First-principles data

Q: What does r²SCAN+rVV10 give for IrSbS (Pca21)?
A: The density ρ is 10.36 g/cm3, the decomposition energy (negative if stable) is -117 meV per atom and the crystal binding energy relative to isolated atoms is 5.09 eV/atom.
Measurements on IrSbS (pyrite type, P213) find a density of 10.45 g/cm³ (298 K, ordered, X-ray density).

Q: What does r2SCAN give for Rb2TiTeO6 (Fm-3m)?
A: The density ρ is 5.89 g/cm3, the decomposition energy (negative if stable) is 123 meV per atom and the crystal binding energy relative to isolated atoms is 4.51 eV/atom.

Q: What does r2SCAN give for PdSi64 (P-43m)?
A: The density ρ is 2.43 g/cm3, the decomposition energy (negative if stable) is 27 meV per atom and the crystal binding energy relative to isolated atoms is 4.65 eV/atom.

Q: What does r2SCAN give for SrPd (Cmcm)?
A: The density ρ is 5.94 g/cm3, the decomposition energy (negative if stable) is -13 meV per atom, the crystal binding energy relative to isolated atoms is 3.55 eV/atom and the total density of states (TDOS) at EF is 0.24 per eV per atom.

Task: estimate the r2SCAN result for Zr2ZnN (P63/mmc).
Answer: density ρ 6.67 g/cm3, decomposition energy (negative if stable) 113 meV per atom, crystal binding energy relative to isolated atoms 5.47 eV/atom and total density of states (TDOS) at EF 0.38 per eV per atom

Task: estimate the r2SCAN result for Fe2Co3Al (P-3m1).
Answer: density ρ 7.66 g/cm3, decomposition energy (negative if stable) -2 meV per atom, crystal binding energy relative to isolated atoms 4.86 eV/atom and total density of states (TDOS) at EF 0.15 per eV per atom

Task: estimate the r2SCAN result for Mn3Co4Si (I4/mmm).
Answer: density ρ 7.96 g/cm3, decomposition energy (negative if stable) 40 meV per atom, crystal binding energy relative to isolated atoms 4.46 eV/atom and total density of states (TDOS) at EF 0.54 per eV per atom

Q: What does r2SCAN give for YZrPt6 (Fm-3m)?
A: The density ρ is 16.81 g/cm3, the decomposition energy (negative if stable) is 10 meV per atom, the crystal binding energy relative to isolated atoms is 6.58 eV/atom and the total density of states (TDOS) at EF is 0.41 per eV per atom.

Q: What does r2SCAN give for Mg2ZnAs2 (P3m1)?
A: The density ρ is 4.38 g/cm3, the decomposition energy (negative if stable) is 9 meV per atom and the crystal binding energy relative to isolated atoms is 2.73 eV/atom.

Q: What does r2SCAN give for Cu2MgSnSe4 (I-42m)?
A: The density ρ is 5.07 g/cm3, the decomposition energy (negative if stable) is 20 meV per atom and the crystal binding energy relative to isolated atoms is 3.47 eV/atom.
Experiment gives it a density of 5.188 g/cm³ (tetragonal, directly measured density).

Task: estimate the r2SCAN result for ZnNiF6 (R-3).
Answer: density ρ 4.47 g/cm3, decomposition energy (negative if stable) -98 meV per atom and crystal binding energy relative to isolated atoms 3.48 eV/atom

Q: What does r²SCAN+D4 give for Ge3As2Te6 (R-3m)?
A: The density ρ is 6.28 g/cm3 and the decomposition energy (negative if stable) is 43 meV per atom.
In the lab, it shows a density of 6.29 g/cm³ (trigonal, X-ray density).

Task: estimate the r²SCAN+rVV10 result for BiAs2S4 (P1).
Answer: density ρ 4.69 g/cm3, decomposition energy (negative if stable) 90 meV per atom and crystal binding energy relative to isolated atoms 3.18 eV/atom

Task: estimate the r2SCAN result for ordered Hf0.125Zr0.875 (Immm).
Answer: density ρ 7.34 g/cm3, decomposition energy (negative if stable) 36 meV per atom, crystal binding energy relative to isolated atoms 5.75 eV/atom and total density of states (TDOS) at EF 1.01 per eV per atom

Q: What does vdW-DF-cx give for InGeTe3 (P-31m)?
A: The density ρ is 6.11 g/cm3 and the decomposition energy (negative if stable) is 6 meV per atom.

Task: estimate the r²SCAN+U result for Y3VO6 (R-3).
Answer: density ρ 5.05 g/cm3 and decomposition energy (negative if stable) 22 meV per atom

Task: estimate the r2SCAN result for Ca2CdAs2 (Cmc21).
Answer: density ρ 4.46 g/cm3, decomposition energy (negative if stable) -54 meV per atom and crystal binding energy relative to isolated atoms 3.32 eV/atom

Task: estimate the r²SCAN+rVV10 result for ilmenite-type TiSnO3 (R-3).
Answer: density ρ 4.69 g/cm3, decomposition energy (negative if stable) 27 meV per atom and crystal binding energy relative to isolated atoms 5.97 eV/atom

Task: estimate the r²SCAN+U result for MnIn2F6 (Imma).
Answer: density ρ 3.93 g/cm3 and decomposition energy (negative if stable) 41 meV per atom

Task: estimate the r²SCAN+U result for CaCrSi4O10 (P4/ncc).
Answer: density ρ 2.93 g/cm3 and decomposition energy (negative if stable) 24 meV per atom

Task: estimate the r²SCAN+rVV10 result for La6FeTl2 (P-62m).
Answer: density ρ 7.69 g/cm3, decomposition energy (negative if stable) 49 meV per atom, crystal binding energy relative to isolated atoms 4.14 eV/atom and total density of states (TDOS) at EF 0.60 per eV per atom

Q: What does r2SCAN give for Tm4ZrN5 (I4/m)?
A: The density ρ is 10.51 g/cm3, the decomposition energy (negative if stable) is 1 meV per atom and the total density of states (TDOS) at EF is 0.14 per eV per atom.

Q: What does r²SCAN+rVV10 give for Sr2ZnAl (Amm2)?
A: The density ρ is 3.48 g/cm3, the decomposition energy (negative if stable) is 34 meV per atom, the crystal binding energy relative to isolated atoms is 2.52 eV/atom and the total density of states (TDOS) at EF is 0.73 per eV per atom.

Q: What does r2SCAN give for MgZrBi (P4/nmm)?
A: The density ρ is 7.35 g/cm3, the decomposition energy (negative if stable) is -97 meV per atom, the crystal binding energy relative to isolated atoms is 3.67 eV/atom and the total density of states (TDOS) at EF is 0.24 per eV per atom.

Task: estimate the r2SCAN result for ZrPd2P2 (I4/mmm).
Answer: density ρ 7.89 g/cm3, decomposition energy (negative if stable) 237 meV per atom, crystal binding energy relative to isolated atoms 4.82 eV/atom and total density of states (TDOS) at EF 0.42 per eV per atom

Q: What does rev-vdW-DF2 give for AgCuAl2S4 (I-42m)?
A: The density ρ is 3.70 g/cm3 and the decomposition energy (negative if stable) is 34 meV per atom.

Task: estimate the r²SCAN+rVV10 result for GaAlSe2 (P-6m2).
Answer: density ρ 4.27 g/cm3, decomposition energy (negative if stable) 44 meV per atom and crystal binding energy relative to isolated atoms 3.79 eV/atom

Q: What does r2SCAN give for Ca2YSe3 (P-3m1)?
A: The density ρ is 4.47 g/cm3, the decomposition energy (negative if stable) is 11 meV per atom, the crystal binding energy relative to isolated atoms is 4.85 eV/atom and the total density of states (TDOS) at EF is 0.23 per eV per atom.

Q: What does r2SCAN give for Ba3TaO6 (C2/m)?
A: The density ρ is 6.54 g/cm3, the crystal binding energy relative to isolated atoms is 6.03 eV/atom and the total density of states (TDOS) at EF is 0.47 per eV per atom.

Task: estimate the r2SCAN result for Sr3BiN (Pm-3m).
Answer: density ρ 5.66 g/cm3, decomposition energy (negative if stable) -167 meV per atom and crystal binding energy relative to isolated atoms 3.56 eV/atom

Task: estimate the r2SCAN result for rock salt LaSe.
Answer: density ρ 6.36 g/cm3, decomposition energy (negative if stable) -114 meV per atom, crystal binding energy relative to isolated atoms 5.49 eV/atom and total density of states (TDOS) at EF 0.64 per eV per atom
As measured, it has a cohesive energy of 1062 kJ/mol, or 5.503 eV per atom (extrapolated to 0 K from high temperature, Knudsen effusion mass spectrometry).

Q: What does r2SCAN give for Y3Ge3Si2 (Fdd2)?
A: The density ρ is 5.37 g/cm3, the decomposition energy (negative if stable) is -15 meV per atom, the crystal binding energy relative to isolated atoms is 4.94 eV/atom and the total density of states (TDOS) at EF is 0.37 per eV per atom.